compound & space group & method & formation energy per atom [eV/atom] \\
\hline
tetragonal KAgGa$_{2}$S$_{4}$ & I$\bar{4}$2m & SevenNet-0 (machine-learned potential) & -0.68 \\